Simulation summary

compound  system  method  remark  (+1/-1) charge transition level above the VBM of amorphous In3GaZn2O8 [eV]  trap level (+1/-1) below EC of a-In3GaZn2O8 [eV]  (+1/-1) charge transition level above the VBM of amorphous HfO2 [eV]  trap level (+1/-1) below EC of a-HfO2 [eV]
F_i near the a-HfO2/a-In3GaZn2O8 interface  on the a-HfO2 side, 0.6 Å from interface 2, bonds to Hf: 1 at charge +1, 2 at charge -1  HSE06 hybrid DFT  one site in one model; includes a wider rearrangement of the stack; involves a charge at which the stack's own anions bond to each other; not converged with the cell's size; this method missed its lab check  1.33  0.93  1.29  4.27